First-principles data

Crystal & Symmetry & System & Functional & Remark & Result \\
\hline
Ga$_{3}$AsBi$_{2}$ & #123 & - & GGA-PBEsol & - & volume per atom 22.4 Å3/atom \\
wurtz-stannite copper zinc silicon sulfide & - & [010] axis strained by +4.5%, remaining dimensions unchanged & MACE-MPA-0 (machine-learned potential) & - & strain energy per atom 12.55 meV per atom; axial stress under uniaxial loading (tensile positive) 4.632 GPa \\
PtGeO & #29 & - & GGA-PBEsol & - & polycrystalline shear wave velocity 2.481 km s⁻¹; θ$_{D}$^el 345.5 K \\
Ta$_{2}$Mo$_{5}$ & #12 & lattice fixed to that of V$_{2}$Mo$_{5}$ & r2SCAN meta-GGA & - & θ$_{D}$^el 446.1 K \\
WRu$_{3}$ & #221 & - & GGA-PBEsol & - & density of states within about 0.2 eV of the Fermi energy 0.867 states/eV per atom; avg. Fermi velocity v$_{F}$ 5.044 10⁵ m/s \\
ZrTaTi$_{2}$Si$_{4}$ & #47 & - & r2SCAN+rVV10 & - & calculated bandgap energy 0.00 eV \\
Al$_{8}$C$_{2}$S$_{7}$O & #8 & ε$_{biax}$ = +0.75% in the (010) plane & DD-RSH-CAM & - & calculated smallest direct gap 3.566 eV \\
Hf$_{3}$ScGe$_{4}$Sb$_{4}$ & #38 & - & GGA-PBEsol & - & density of states within about 0.4 eV of the Fermi energy 0.416 states/eV per atom; energy relative to the ordered I4mm structure 1.638 meV per atom \\
HgZn5S5Se & P3m1 & -2.4% uniaxial strain along [0001], other dimensions held & HSE06 hybrid DFT & - & nearest-neighbor distance averaged over all atoms 2.352 Å; smallest first-neighbour distance of selenium 2.417 Å; maximum distance from Se to its first-shell neighbors 2.436 Å \\
Ru$_{6}$CuRhAl$_{16}$ & #12 & - & BEEF-vdW & - & calculated bandgap energy 0.00 eV \\
Co3Pd2Pt3 & P3m1 & - & EAM (force field) & - & volume per atom 13.4 Å3/atom \\
sodium oxide & #227 & - & HSE06 hybrid DFT & - & calculated smallest direct gap 2.368 eV \\
RbKGe$_{2}$H$_{6}$ & #6 & - & GGA-PBEsol & - & volume per atom 17.0 Å3/atom \\
SrGa4Ge3 & P4/mmm & - & LAK & doubtful: it includes the strain energy of another functional's geometry & formation energy -0.02 eV atom⁻¹ \\
Ti$_{4}$PbSb & #187 & - & r2SCAN meta-GGA & - & volume per atom 18.6 Å3/atom \\
Fe$_{5}$Al$_{6}$ & #71 & ε$_{biax}$ = -0.5% in the (010) plane & GGA-PBEsol & - & a-axis length 3.971 Å; b lattice parameter 5.930 Å; lattice parameter c 11.77 Å; D$_{calc}$ 5.286 g/cc; nearest-neighbor distance averaged over all atoms 2.432 Å; smallest first-neighbour distance of aluminum 2.416 Å \\
ZrFeRhTl & F-43m & - & GGA-PBEsol & - & lowest optical phonon frequency at Γ (imaginary shown as negative) 159.1 1/cm \\
K$_{5}$H$_{4}$Br & #166 & - & TPSS & doubtful & harmonic mean of the directional hole effective masses 2.041 m0 \\
La$_{2}$SiBr$_{2}$ & #164 & - & r2SCAN+D3(BJ) & doubtful & harmonic mean of the directional hole effective masses 0.998 m0 \\
Cd5Zn2STe6 & Cm & - & PET-OMat-S+D3(BJ) (machine-learned potential) & - & volume per atom 31.2 Å3/atom \\
Ba2Al2O5 & P4/mmm & at 10 GPa & vdW-DF2 & - & calculated bandgap energy 1.39 eV \\
triclinic Cd6Zn4SeSTe8 & P1 & +1% biaxial strain parallel to (001) & mBJ & - & calculated bandgap energy 1.86 eV \\
Pb$_{2}$LaTaO$_{6}$ & #148 & - & HSE06 hybrid DFT & doubtful: two programs disagree under PBEsol & average of the 3 shortest interatomic distances from the Pb site 2.518 Å \\
HgGeZn$_{2}$Te$_{4}$ & #12 & - & GGA-PBEsol & - & volume per atom 24.3 Å3/atom \\
La$_{2}$CuSn$_{6}$ & #38 & - & vdW-DF-C09 & - & calculated bandgap energy 0.00 eV \\
Nb$_{2}$Ta$_{3}$Mo$_{4}$ & #164 & lattice fixed to that of Nb$_{2}$W$_{3}$Mo$_{4}$ & TM & - & calculated bandgap energy 0.00 eV \\
AgCuCdSiTe$_{4}$ & #82 & ε$_{biax}$ = +1.6% in the (001) plane & HSE06 hybrid DFT & - & calculated smallest direct gap 1.067 eV; strain energy per atom 2.602 meV per atom; mean in-plane normal stress in the tension-positive convention 0.837 GPa \\
BaSc$_{2}$FeO$_{6}$ & #148 & - & LAK & - & maximum atom-resolved spin moment 1.908 Bohr magnetons \\
Ca$_{3}$MgZn$_{2}$N$_{2}$As$_{2}$ & #6 & - & DFT-LDA & - & calculated smallest direct gap 0.366 eV \\
FeBi$_{2}$O$_{6}$ & #58 & at a pressure of 20 GPa & LDA+U & - & total magnetic moment per atom 0.42 μB/atom \\
C$_{6}$H$_{8}$Cl$_{6}$Cu$_{2}$N$_{4}$ & #2 & - & HSE06+D3(BJ) & not the ground state & calculated bandgap energy 2.50 eV \\
AuCu3-type ScGa$_{3}$ & - & - & r2SCAN-L & doubtful: it includes the strain energy of another functional's geometry & formation energy -0.46 eV atom⁻¹ \\